{"formula": "tetragonal TlInTe2", "sg": "I4/mcm", "case": "on the r2SCAN+rVV10 structure", "xc": "r2SCANh", "theoretical smallest direct band-gap energy E_g,dir [eV]": 1.33}